monoclinic hafnia (#14), Se incorporated on the O sublattice (Se_O), on the O site with 4 Hf neighbours at a mean 2.20 Å, net spin 0 μB at charge +6 and 1 μB at charge +5, in a metastable form at charge +6
functional: HSE06 hybrid DFT
remark: it has rearranged away from the named sites; one charge is never the lowest (negative U); an unsure charge correction; such values missed their lab check
relaxation energy (charge +6, from the geometry of charge +5): 1.81 eV
relaxation energy (charge +5, from the geometry of charge +6): 3.18 eV

quartz (silicon dioxide) (#154), C incorporated on the O sublattice (C_O), net spin 1 μB at charge +1 and 2 μB at charge 0, in a metastable form at charge 0
functional: r2SCAN meta-GGA
remark: one charge is never the lowest (negative U); such values missed their lab check
relaxation energy (charge +1, from the geometry of charge 0): 2.29 eV

4H-SiC (P63mc), Ni on Si's site, on the hexagonal site of Si, net spin 1 μB at charge +1 and 2 μB at charge 0
functional: HSE06 hybrid DFT
remark: such values missed their lab check
relaxation energy (charge +1, from the geometry of charge 0): 0.27 eV
Huang Rhys factor (charge +1, from the geometry of charge 0): 4.2
effective phonon energy (charge +1, along the +1/0 configuration coordinate): 52 meV
relaxation energy (charge 0, from the geometry of charge +1): 0.29 eV
Huang Rhys factor (charge 0, from the geometry of charge +1): 4.4
effective phonon energy (charge 0, along the +1/0 configuration coordinate): 56 meV

Si (silicon), Mn at a substitutional site (Mn_Si), net spin 3 μB at charge 0 and 4 μB at charge -1
functional: r2SCAN meta-GGA
remark: may be a broken-symmetry spin state; such values missed their lab check
relaxation energy (charge 0, from the geometry of charge -1): 0.07 eV
Huang Rhys factor (charge 0, from the geometry of charge -1): 3.7
effective phonon energy (charge 0, along the 0/-1 configuration coordinate): 18 meV
relaxation energy (charge -1, from the geometry of charge 0): 0.08 eV
Huang Rhys factor (charge -1, from the geometry of charge 0): 4.2
effective phonon energy (charge -1, along the 0/-1 configuration coordinate): 19 meV

GaN (gallium(III) nitride), interstitial Ga (Ga_i), net spin 0 μB at charge +3 and 1 μB at charge +2
functional: r2SCAN meta-GGA
remark: such values missed their lab check
relaxation energy (charge +3, from the geometry of charge +2): 0.72 eV
Huang Rhys factor (charge +3, from the geometry of charge +2): 24
effective phonon energy (charge +3, along the +3/+2 configuration coordinate): 25 meV
effective phonon energy (charge +2, along the +3/+2 configuration coordinate): 27 meV
emission width at 0 K (hole capture at charge +2): 0.38 eV

Ge (germanium), S at a substitutional site (S_Ge), net spin 1 μB at charge +1 and 0 μB at charge 0
functional: HSE06 hybrid DFT
remark: it has rearranged away from the named sites; such values missed their lab check
relaxation energy (charge 0, from the geometry of charge +1): 0.14 eV

InGaZnO4 (IGZO) (#10), Re incorporated on the Ga sublattice (Re_Ga), with its cations ordered, net spin 1 μB at charge +3 and 2 μB at charge +2
functional: r2SCAN meta-GGA
remark: such values missed their lab check
relaxation energy (charge +3, from the geometry of charge +2): 0.83 eV
Huang Rhys factor (charge +3, from the geometry of charge +2): 20
effective phonon energy (charge +3, along the +3/+2 configuration coordinate): 35 meV
relaxation energy (charge +2, from the geometry of charge +3): 0.90 eV
Huang Rhys factor (charge +2, from the geometry of charge +3): 22
effective phonon energy (charge +2, along the +3/+2 configuration coordinate): 35 meV

β-silicon nitride, Fe interstitial (Fe_i), net spin 2 μB at charge 0 and 3 μB at charge -1, in a metastable form at charge 0
functional: HSE06 hybrid DFT
remark: a lower electronic state was found; such values missed their lab check
relaxation energy (charge 0, from the geometry of charge -1): 1.05 eV
Huang Rhys factor (charge 0, from the geometry of charge -1): 30
effective phonon energy (charge 0, along the 0/-1 configuration coordinate): 30 meV
relaxation energy (charge -1, from the geometry of charge 0): 0.83 eV
Huang Rhys factor (charge -1, from the geometry of charge 0): 25
effective phonon energy (charge -1, along the 0/-1 configuration coordinate): 27 meV

zinc blende Si0.5Ge0.5, Cd incorporated on the Si sublattice (Cd_Si), an ordered alloy, net spin 1 μB at charge -1 and 0 μB at charge -2
functional: r2SCAN meta-GGA
remark: less sure for a partly filled level; such values missed their lab check
relaxation energy (charge -1, from the geometry of charge -2): 0.04 eV
Huang Rhys factor (charge -1, from the geometry of charge -2): 2.0
effective phonon energy (charge -1, along the -1/-2 configuration coordinate): 20 meV
relaxation energy (charge -2, from the geometry of charge -1): 0.05 eV
Huang Rhys factor (charge -2, from the geometry of charge -1): 2.4
effective phonon energy (charge -2, along the -1/-2 configuration coordinate): 21 meV

α-aluminum oxide (#167), P incorporated on the O sublattice (P_O), net spin 0 μB at charge +3 and 1 μB at charge +2, in a metastable form at charge +3
functional: r2SCAN meta-GGA
remark: it has rearranged away from the named sites; one charge is never the lowest (negative U); such values missed their lab check
relaxation energy (charge +3, from the geometry of charge +2): 2.18 eV
Huang Rhys factor (charge +3, from the geometry of charge +2): 36
effective phonon energy (charge +3, along the +3/+2 configuration coordinate): 56 meV
relaxation energy (charge +2, from the geometry of charge +3): 2.58 eV
Huang Rhys factor (charge +2, from the geometry of charge +3): 59
effective phonon energy (charge +2, along the +3/+2 configuration coordinate): 40 meV